DFT results

* TiNb2C2(110) slab (C2/c), 4.4-Å-thick slab: HSE06 (remark: doubtful: it includes the strain energy of another functional's geometry) E_surf 3.07 J m⁻²
* Ti6CuTe2(10-10) slab (P-62m), 12.2-Å-thick slab: PBEsol E_surf 1.52 J m⁻²